DFT results

r2SCAN run on ZrGeO4 (Cmmm), (010) surface, 13.5 Å film finished: E_surf = 1.19 J/m^2
PBE run on L12 La3In (Pm-3m), (111) surface, 8.8 Å film finished: E_surf = 0.74 J/m^2
non-SCC DFTB (tight binding) run on (010) monoclinic CSi2 surface (#12), thickness t = 9.7 Å finished: E_surf = 1.57 J/m^2
SevenNet-0+D3(BJ) (machine-learned potential) run on (11-20) rhombohedral AlGaO3 surface (#161), thickness t = 4.9 Å finished: E_surf = 1.77 J/m^2